Computed values

Formula  Space group  Functional  Hole mass (harmonic mean over directions) [m_e]
CaMg₄O₅  Immm  DFT (PBE)  0.835